Computed values

## (010)-oriented Li2NbO3 surface (C2/m, #12), film 8.8 angstroms in thickness
GGA-PBEsol results
surface energy: 1.7 J/m²